Simulation summary

* Al2C5Na2Si3 [No. 160]: HSE06 magnetic moment 0.00 μ_B/atom
* lithium thallium lutetium fluoride (LiTl2LuF6) [No. 166]: HSE06 magnetic moment 0.00 μ_B/atom
* Be3F2O2 [No. 115]: r²SCAN+rVV10 magnetic moment 0.00 μ_B/atom
* CsIO4 (caesium metaperiodate) [No. 88]: r2SCAN magnetic moment 0.00 μ_B/atom
* ScTi2Co [Cmcm]: PBE magnetic moment 0.00 μ_B/atom
* Cl5Fe3HO [No. 157]: r²SCAN+rVV10 magnetic moment 0.00 μ_B/atom
* CePO4 (cerous phosphate) [No. 88]: r2SCAN (remark: the magnetic order is undecided) magnetic moment 0.17 μ_B/atom
* iron ruthenium fluoride (FeRuF6) [No. 14]: r²SCAN+rVV10 magnetic moment 0.00 μ_B/atom
* MgZn2P2 [R3m]: r2SCAN magnetic moment 0.00 μ_B/atom
* V2P (divanadium phosphide) [No. 62]: PBE magnetic moment 0.00 μ_B/atom
* cesium platinum sulfide (Cs2Pt3S4) [No. 69]: PBE magnetic moment 0.00 μ_B/atom
* Ruddlesden-Popper Sr3Cr2O7 [I4/mmm]: PBE magnetic moment 0.00 μ_B/atom
* Zr3CoZn2 [P4/mmm]: r2SCAN magnetic moment 0.00 μ_B/atom
* Ba-Pb compound BaPb3 [No. 166]: r²SCAN+rVV10 magnetic moment 0.00 μ_B/atom
* HfO7STe [No. 143]: r²SCAN+rVV10 magnetic moment 0.00 μ_B/atom
* Ba2As [I-42d]: r²SCAN+rVV10 magnetic moment 0.00 μ_B/atom
* potassium sodium copper hydride (K2NaCuH6) [No. 139]: r2SCAN magnetic moment 0.00 μ_B/atom
* Ta2N (tantalum heminitride) [No. 162]: r2SCAN magnetic moment 0.00 μ_B/atom
* Y-Mg-Al compound YMgAl [No. 189]: PBE magnetic moment 0.00 μ_B/atom
* C2CdN2O2 [No. 12]: r²SCAN+rVV10 magnetic moment 0.00 μ_B/atom
* Cd-Zn-Al compound CdZn6Al [No. 187]: r2SCAN magnetic moment 0.00 μ_B/atom
* Cd(OH)2 (cadmium dihydroxide) [No. 43]: r²SCAN+D4 magnetic moment 0.00 μ_B/atom
* silver cobalt fluoride (AgCoF5) [No. 2]: r²SCAN+U magnetic moment 0.00 μ_B/atom
* Cl11Cs3Si2 [No. 111]: r²SCAN+rVV10 magnetic moment 0.00 μ_B/atom